DFT results

## o-HfO2 [Pca21], silicon substituting for hafnium adjacent to titanium substituting for hafnium, charge +1, spin 1/2, about C1 symmetry, nucleus: Hf with 7 O at 2.00 to 2.58 Å, 2.58 Å from the atom with the most spin
PBEsol on HSE06 geometries results
remark: a lower, rearranged state exists; the electron may be partly the host's own
spin density integrated over the atom's Voronoi cell: -0.003 electrons